{"compound": "Al(N(CH3)2)2(CH3O) adsorbed on Al-terminated Al3Ta(110)", "method": "rev-vdW-DF2", "change in zero-point energy upon adsorption [eV]": 0.06, "change in work function due to adsorption of one adsorbate per 1.4 nm² [eV]": -0.98, "highest harmonic vibrational frequency of the adsorbate [cm-1]": 3026}
{"compound": "O2 on Ni/Si-terminated NiSi(111)", "method": "rev-vdW-DF2", "change in zero-point energy upon adsorption [eV]": 0.04, "q_Bader(ads) [e]": -1.61, "change in work function due to adsorption of one adsorbate per 1.16 nm² [eV]": 0.35, "highest harmonic vibrational frequency of the adsorbate [cm-1]": 593}
{"compound": "Al(N(CH3)2)2(CH3) adsorbed on Al-terminated Al3Ti(110)", "method": "rev-vdW-DF2", "change in zero-point energy upon adsorption [eV]": 0.06, "q_Bader(ads) [e]": -0.88, "change in work function due to adsorption of one adsorbate per 1.4 nm² [eV]": -0.60, "highest harmonic vibrational frequency of the adsorbate [cm-1]": 3011}
{"compound": "cyclo[CH2CH2CH2CHCH] adsorbed on Al/Rh-terminated RhAl(110)", "method": "rev-vdW-DF2", "change in zero-point energy upon adsorption [eV]": 0, "q_Bader(ads) [e]": -0.17, "change in work function due to adsorption of one adsorbate per 1.01 nm² [eV]": -0.85, "highest harmonic vibrational frequency of the adsorbate [cm-1]": 3029}
{"compound": "CH2CHCHO/Rh(111) adsorption system", "method": "rev-vdW-DF2", "change in zero-point energy upon adsorption [eV]": 0.04, "q_Bader(ads) [e]": -0.45, "change in work function due to adsorption of one adsorbate per 1.01 nm² [eV]": -0.53, "highest harmonic vibrational frequency of the adsorbate [cm-1]": 3048}
{"compound": "Si(CH3)3(OC(CF3)(CHC(CF3)(O))) on a (111)-oriented iridium surface", "method": "rev-vdW-DF2", "change in zero-point energy upon adsorption [eV]": -0.03, "q_Bader(ads) [e]": -0.67, "change in work function due to adsorption of one adsorbate per 1.61 nm² [eV]": -0.53, "highest harmonic vibrational frequency of the adsorbate [cm-1]": 3069}
{"compound": "CH3C(CH2)NH2 on Ni-terminated δ-Ni2Si(100), axes b < a < c", "method": "rev-vdW-DF2", "change in zero-point energy upon adsorption [eV]": 0.07, "q_Bader(ads) [e]": 0.01, "change in work function due to adsorption of one adsorbate per 1.05 nm² [eV]": -1.11, "highest harmonic vibrational frequency of the adsorbate [cm-1]": 3416}
{"compound": "Mo(N(CH3)2)4 adsorbed on Mo(111)", "method": "rev-vdW-DF2", "change in zero-point energy upon adsorption [eV]": 0.07, "q_Bader(ads) [e]": -0.76, "change in work function due to adsorption of one adsorbate per 1.55 nm² [eV]": -0.79, "highest harmonic vibrational frequency of the adsorbate [cm-1]": 3155}
{"compound": "HCHO adsorbed on Si-terminated ZrSi2(021) (axes c < a < b)", "method": "rev-vdW-DF2", "change in zero-point energy upon adsorption [eV]": 0.09, "q_Bader(ads) [e]": -1.14, "change in work function due to adsorption of one adsorbate per 0.92 nm² [eV]": -0.08, "highest harmonic vibrational frequency of the adsorbate [cm-1]": 2929}
{"compound": "BI3/Cu(111) adsorption system", "method": "rev-vdW-DF2", "remark": "some starts fell apart, so it may be short-lived", "change in zero-point energy upon adsorption [eV]": -0.02, "q_Bader(ads) [e]": -0.39, "change in work function due to adsorption of one adsorbate per 0.9 nm² [eV]": -0.62, "highest harmonic vibrational frequency of the adsorbate [cm-1]": 392}
{"compound": "SiClI3 adsorbed on Ru/Si-terminated CsCl-type RuSi(110)", "method": "rev-vdW-DF2", "remark": "some starts fell apart, so it may be short-lived", "change in zero-point energy upon adsorption [eV]": 0.01, "q_Bader(ads) [e]": 0.04, "change in work function due to adsorption of one adsorbate per 0.97 nm² [eV]": -0.62, "highest harmonic vibrational frequency of the adsorbate [cm-1]": 521}
{"compound": "F atom adsorbed on the Ru(0001) surface", "method": "rev-vdW-DF2", "change in zero-point energy upon adsorption [eV]": 0.04, "q_Bader(ads) [e]": -0.64, "change in work function due to adsorption of one adsorbate per 1.02 nm² [eV]": 0.12, "highest harmonic vibrational frequency of the adsorbate [cm-1]": 350}
{"compound": "SiH3F adsorbed on Si/Ti-terminated C54-TiSi2(131) (axes a < b < c)", "method": "rev-vdW-DF2", "change in zero-point energy upon adsorption [eV]": 0.01, "q_Bader(ads) [e]": -0.62, "change in work function due to adsorption of one adsorbate per 1.11 nm² [eV]": 0.43, "highest harmonic vibrational frequency of the adsorbate [cm-1]": 2154}
{"compound": "cyclo[CH(SiH3)CHCHCHCH] adsorbed on Si-terminated TaSi2(10-12)", "method": "rev-vdW-DF2", "remark": "an adsorbed state has a lower form, perhaps behind a barrier; some starts fell apart, so it may be short-lived", "change in zero-point energy upon adsorption [eV]": 0.02, "q_Bader(ads) [e]": -1.28, "change in work function due to adsorption of one adsorbate per 1.53 nm² [eV]": -0.40, "highest harmonic vibrational frequency of the adsorbate [cm-1]": 3113}
{"compound": "SiH3F surface species on an MoSi2(112) slab (tetragonal, Si-terminated)", "method": "rev-vdW-DF2", "change in zero-point energy upon adsorption [eV]": 0.02, "q_Bader(ads) [e]": -0.05, "change in work function due to adsorption of one adsorbate per 1.24 nm² [eV]": 0.32, "highest harmonic vibrational frequency of the adsorbate [cm-1]": 2179}
{"compound": "adsorbed cyclo[CH2CH2CH2CH2CH2] on the Si-terminated CoSi2(111) surface", "method": "rev-vdW-DF2", "change in zero-point energy upon adsorption [eV]": 0, "q_Bader(ads) [e]": -0.05, "change in work function due to adsorption of one adsorbate per 1.12 nm² [eV]": -0.12, "highest harmonic vibrational frequency of the adsorbate [cm-1]": 2993}
{"compound": "SiF3CH3 adsorbed on Si-terminated NiSi2(111)", "method": "rev-vdW-DF2", "change in zero-point energy upon adsorption [eV]": 0.01, "q_Bader(ads) [e]": -0.05, "change in work function due to adsorption of one adsorbate per 1.15 nm² [eV]": 0.05, "highest harmonic vibrational frequency of the adsorbate [cm-1]": 3037}
{"compound": "SiH3N(CH3)2/TiSi(210) (Si termination, lattice parameters b < c < a)", "method": "rev-vdW-DF2", "change in zero-point energy upon adsorption [eV]": 0.04, "q_Bader(ads) [e]": -0.52, "change in work function due to adsorption of one adsorbate per 0.97 nm² [eV]": -0.42, "highest harmonic vibrational frequency of the adsorbate [cm-1]": 3025}
{"compound": "SiBr2Cl2 surface species on an WSi2(112) slab (tetragonal, Si-terminated)", "method": "rev-vdW-DF2", "change in zero-point energy upon adsorption [eV]": 0.02, "q_Bader(ads) [e]": -0.04, "change in work function due to adsorption of one adsorbate per 1.24 nm² [eV]": -0.05, "highest harmonic vibrational frequency of the adsorbate [cm-1]": 577}
{"compound": "C2H2 adsorbed on Hf/N-terminated HfN(100)", "method": "rev-vdW-DF2", "remark": "the program warned about an electronic state", "change in zero-point energy upon adsorption [eV]": 0.04, "q_Bader(ads) [e]": -1.15, "change in work function due to adsorption of one adsorbate per 1.03 nm² [eV]": 0.61, "highest harmonic vibrational frequency of the adsorbate [cm-1]": 2873}
{"compound": "surface-bound SiHF3 on PtSi (011) in the b < a < c axis setting, Si-terminated", "method": "rev-vdW-DF2", "change in zero-point energy upon adsorption [eV]": 0.02, "q_Bader(ads) [e]": -0.05, "change in work function due to adsorption of one adsorbate per 1.58 nm² [eV]": 0.14, "highest harmonic vibrational frequency of the adsorbate [cm-1]": 2287}
{"compound": "Al(CH3)2Br adsorbed on Al-terminated γ-TiAl(110)", "method": "rev-vdW-DF2", "change in zero-point energy upon adsorption [eV]": 0.01, "q_Bader(ads) [e]": -1.10, "change in work function due to adsorption of one adsorbate per 1.37 nm² [eV]": 0.17, "highest harmonic vibrational frequency of the adsorbate [cm-1]": 3010}
{"compound": "SiCl2 surface species on ScSi(010) with Sc and Si in the topmost layer (axis lengths c < a < b)", "method": "rev-vdW-DF2", "change in zero-point energy upon adsorption [eV]": 0.01, "q_Bader(ads) [e]": -1.49, "change in work function due to adsorption of one adsorbate per 1.16 nm² [eV]": 0.86, "highest harmonic vibrational frequency of the adsorbate [cm-1]": 241}
{"compound": "CH2CO adsorbed on Si-terminated IrSi(011) (axes b < a < c)", "method": "rev-vdW-DF2", "change in zero-point energy upon adsorption [eV]": 0.11, "q_Bader(ads) [e]": -1.12, "change in work function due to adsorption of one adsorbate per 1.57 nm² [eV]": -0.12, "highest harmonic vibrational frequency of the adsorbate [cm-1]": 3049}